DFT results

DFT (r2SCAN) run on rubidium tellurate (I4/mmm, no. 139) finished: orientationally averaged effective hole mass (harmonic average) = 2.355 m0
r2SCAN-L run on titanium orthosilicate (Pnc2, no. 30) finished: orientationally averaged effective hole mass (harmonic average) = 1.515 m0
DFT (r2SCAN) run on RbAlC2O6 (R-3, no. 148) (remark: doubtful) finished: orientationally averaged effective hole mass (harmonic average) = 4.160 m0
DFT-PBEsol run on BaSr3Mg2P4 (Cm) finished: orientationally averaged effective hole mass (harmonic average) = 0.515 m0, Voigt–Reuss–Hill shear modulus = 27.32 GPa, Young's modulus (Voigt–Reuss–Hill average) = 68.19 GPa, Γ-point frequency of the computational cell's topmost phonon branch = 319.4 cm⁻¹, energy relative to the composition-weighted average of Ba2MgP2 and Sr2MgP2 in their Cmc21 forms = 15.18 meV atom⁻¹, Poisson's ratio (Voigt–Reuss–Hill average) = 0.248
TPSS run on Ba4AsTe2I (I4/mmm, no. 139) finished: orientationally averaged effective hole mass (harmonic average) = 0.535 m0
hybrid DFT (HSE06) run on cobalt(II) metaphosphate (P-31m, no. 162) (remark: not the ground state; doubtful) finished: orientationally averaged effective hole mass (harmonic average) = 7.768 m0
MS2 run on LiRbNa2S2 (P4mm) finished: orientationally averaged effective hole mass (harmonic average) = 1.015 m0
AM05 run on Ca4GeTe5 (I4, no. 79) finished: orientationally averaged effective hole mass (harmonic average) = 0.735 m0
GLLB-SC run on B3PAsSb (Cm) finished: orientationally averaged effective hole mass (harmonic average) = 0.258 m0
DFT (r2SCAN) run on CsAg2YCl6 (R-3, no. 148) (remark: doubtful) finished: orientationally averaged effective hole mass (harmonic average) = 3.323 m0
DFT-PBEsol run on BeHgMg2Se4 (R3m, no. 160) finished: orientationally averaged effective hole mass (harmonic average) = 0.281 m0, Voigt–Reuss–Hill shear modulus = 15.75 GPa, Young's modulus (Voigt–Reuss–Hill average) = 42.92 GPa, C11 = 71.96 GPa, C12 = 36.90 GPa
DFT-PBEsol run on TaRuAs (F-43m) finished: orientationally averaged effective hole mass (harmonic average) = 0.625 m0, Voigt–Reuss–Hill shear modulus = 71.08 GPa, Young's modulus (Voigt–Reuss–Hill average) = 191.6 GPa, C11 = 284.7 GPa, C12 = 172.7 GPa
DFT-PBEsol run on BaBeGeO4 (Cm, no. 8) finished: orientationally averaged effective hole mass (harmonic average) = 2.153 m0
r2SCAN+D3(BJ) run on In2Se2BrI (Cm) (remark: doubtful) finished: orientationally averaged effective hole mass (harmonic average) = 0.604 m0
r2SCAN+D3(BJ) run on Mg3ZnTi2O8 (R-3m, no. 166) finished: orientationally averaged effective hole mass (harmonic average) = 1.524 m0
DFT-PBEsol run on Sc2Tl2SSe3 (P3m1) finished: orientationally averaged effective hole mass (harmonic average) = 0.245 m0, Voigt–Reuss–Hill shear modulus = 28.72 GPa, Young's modulus (Voigt–Reuss–Hill average) = 72.55 GPa, C11 = 84.97 GPa, C12 = 29.87 GPa